Compound, Symmetry, Case, Method, Remark, Result
hexagonal SrMg6Zn4, "P-6m2, hexagonal", -, LDA, -, density of states within about 0.4 eV of the Fermi level 0.390 states/eV per atom
orthorhombic Ni3GeS4, "Pmm2, orthorhombic", -, HSE06, -, density of states within about 0.4 eV of the Fermi level 0.521 states/eV per atom
R-phase NiTi, "P-3, trigonal", +2.25% shear strain between [0001] and [1-100], HSE06, -, density of states within about 0.4 eV of the Fermi level 0.725 states/eV per atom
Mo3Hf2Ta3C8, P2/m, -, r²SCAN, -, density of states within about 0.4 eV of the Fermi level 0.314 states/eV per atom; shear modulus (Hill average) 217.2 GPa; Young's modulus (Hill average) 530.6 GPa; Poisson's ratio (Hill average) 0.222; longitudinal speed of sound in a polycrystal 7.112 km/s; transverse speed of sound in a polycrystal 4.253 km/s
Ba2Mg4Ni2ZnCd, P4mm, -, r²SCAN, doubtful, density of states within about 0.4 eV of the Fermi level 0.638 states/eV per atom
UAu2, Cmmm, +1% biaxial strain in the (001) plane, PBEsol, -, "density of states within about 0.4 eV of the Fermi level 1.568 states/eV per atom; energy relative to the unstrained cell 3.574 meV/atom; mean in-plane stress, positive in tension 2.957 GPa"
monoclinic Ti4Al2Sn5Ge, "Cm, monoclinic", -, vdW-DF-C09, -, density of states within about 0.4 eV of the Fermi level 0.456 states/eV per atom
Ag2CuSbSe4, Fmm2, -, r²SCAN, -, density of states within about 0.4 eV of the Fermi level 0.358 states/eV per atom
trigonal NbPt3S8, "P-3m1, trigonal", -, r2SCAN+D3(BJ), -, density of states within about 0.4 eV of the Fermi level 0.177 states/eV per atom
monoclinic SrCaY2O8, "Cm, monoclinic", -, r²SCAN, -, density of states within about 0.4 eV of the Fermi level 0.959 states/eV per atom
trigonal TaWSSe3, "P-3m1, trigonal", at 2 GPa, r2SCAN+D3(BJ)-ATM+SOC, -, density of states within about 0.4 eV of the Fermi level 0.307 states/eV per atom
orthorhombic Co3Pt2PdNi6, "Pmm2, orthorhombic", -, HSE06, -, density of states within about 0.4 eV of the Fermi level 0.314 states/eV per atom; spin polarisation near the Fermi level -34.44 %; largest spin moment on one atom 2.416 μB
Mn4HgO5, I4/m, spins ferromagnetic, PBEsol+SOC, -, "density of states within about 0.4 eV of the Fermi level 0.321 states/eV per atom; largest spin moment on one atom 4.324 μB; largest orbital moment on one atom, in size 0.004 μB"
triclinic C14H10N4Se4, "P-1, triclinic", -, LDA, -, density of states within about 0.4 eV of the Fermi level 0.125 states/eV per atom
tetragonal FePt4PdSb, "P4/mmm, tetragonal", -, r²SCAN, -, density of states within about 0.4 eV of the Fermi level 0.479 states/eV per atom; largest spin moment on one atom 3.595 μB
rhombohedral Mo7Co6, "R-3m, rhombohedral", -, r2SCAN+SOC, -, density of states within about 0.4 eV of the Fermi level 0.974 states/eV per atom